Simulation summary

Crystal	Symmetry	System	Method	Remark	Result
Ge1 Ni4 Si1 Sr2	P2$_1$/m	-	r²SCAN	-	density of states within about 0.4 eV of the Fermi level 0.462 states/eV per atom
Al6 As5 Ga1 P2	R3m	neutral arsenic monovacancy (site 1 of 5), cell size N$_{atoms}$ = 42	PBEsol	doubtful	net spin moment of the cell 0.374 μB; largest spin moment on one atom 0.036 μB
Al2 B4 Fe1 Mn3	Cm	-	PBEsol	-	formation energy -0.5 eV/atom
Ga5 Ti4 V1	P4/mmm	-	PBEsol+DMFT	-	largest lasting moment of a d shell in the paramagnet 0.306 μB; largest instantaneous moment of a d shell 1.879 μB; mass enhancement of the quasiparticles 1.304